{"formula": "diamond cubic silicon", "case": "Au_Si–B_Si center, charge 0, spin 1, about C1 symmetry, nucleus: B with 3 Si at 2.05 to 2.06 Å and 1 Au at 2.27 Å, part of the defect and with the most spin", "xc": "HSE06", "remark": "the ground state is unsure; in a test radical the isotropic part was over 25% off the all-electron value", "principal ¹¹B hyperfine value (smallest in size) [MHz]": 1.50, "principal ¹¹B hyperfine value (middle in size) [MHz]": 4.02, "principal ¹¹B hyperfine value (largest in size) [MHz]": 30.1, "core-polarization part of the isotropic ¹¹B hyperfine coupling [MHz]": -13.8}
{"formula": "h-boron nitride", "sg": "P6_3/mmc", "case": "Va_B–H_i center, at the measured lattice, charge -1, spin 1/2, about C2v symmetry, nucleus: B with 3 N at 1.44 to 1.45 Å, 3.78 Å from the atom with the most spin, mean of 2 alike", "xc": "HSE06", "remark": "in a test radical the isotropic part was over 25% off the all-electron value", "principal ¹¹B hyperfine value (smallest in size) [MHz]": 4.30, "principal ¹¹B hyperfine value (middle in size) [MHz]": 4.47, "principal ¹¹B hyperfine value (largest in size) [MHz]": 6.70, "core-polarization part of the isotropic ¹¹B hyperfine coupling [MHz]": -0.28}
{"formula": "alpha-quartz silica", "sg": "P3_221", "case": "B_Si–Ga_Si center, charge -1, spin 1/2, about C1 symmetry, nucleus: B with 4 O at 1.43 to 1.53 Å, part of the defect, 1.53 Å from the atom with the most spin", "xc": "HSE06", "remark": "in a test radical the isotropic part was over 25% off the all-electron value", "principal ¹¹B hyperfine value (smallest in size) [MHz]": -10.3, "principal ¹¹B hyperfine value (middle in size) [MHz]": -19.2, "principal ¹¹B hyperfine value (largest in size) [MHz]": -21.1, "core-polarization part of the isotropic ¹¹B hyperfine coupling [MHz]": 1.89}
{"formula": "wurtzite gallium nitride", "sg": "P6_3mc", "case": "B_Ga–Va_Ga center, charge -1, spin 1, about C1 symmetry, nucleus: B with 4 N at 1.60 to 1.66 Å, part of the defect, 1.6 Å from the atom with the most spin", "xc": "HSE06", "remark": "in a test radical the isotropic part was over 25% off the all-electron value", "principal ¹¹B hyperfine value (smallest in size) [MHz]": -8.70, "principal ¹¹B hyperfine value (middle in size) [MHz]": -12.5, "principal ¹¹B hyperfine value (largest in size) [MHz]": -13.3, "core-polarization part of the isotropic ¹¹B hyperfine coupling [MHz]": 1.12}
{"formula": "4H-silicon carbide", "case": "point defect B_i, 4H polytype, charge +2, spin 1/2, about C3v symmetry, nucleus: B with 3 C at 1.66 to 1.67 Å and 3 Si at 2.15 Å, part of the defect and with the most spin", "xc": "HSE06", "remark": "in a test radical the isotropic part was over 25% off the all-electron value", "principal ¹¹B hyperfine value (smallest in size) [MHz]": 220, "principal ¹¹B hyperfine value (middle in size) [MHz]": 220, "principal ¹¹B hyperfine value (largest in size) [MHz]": 306, "core-polarization part of the isotropic ¹¹B hyperfine coupling [MHz]": -35.0}
{"formula": "monoclinic hafnia", "sg": "P2_1/c", "case": "point defect B_i, charge 0, spin 1/2, about C1 symmetry, nucleus: B with 2 O at 1.48 to 1.50 Å and 3 Hf at 2.36 to 2.74 Å, part of the defect and with the most spin", "xc": "HSE06", "remark": "this charge is never the stable one; in a test radical the isotropic part was over 25% off the all-electron value", "principal ¹¹B hyperfine value (smallest in size) [MHz]": 64.7, "principal ¹¹B hyperfine value (middle in size) [MHz]": 66.4, "principal ¹¹B hyperfine value (largest in size) [MHz]": 146, "core-polarization part of the isotropic ¹¹B hyperfine coupling [MHz]": -33.0}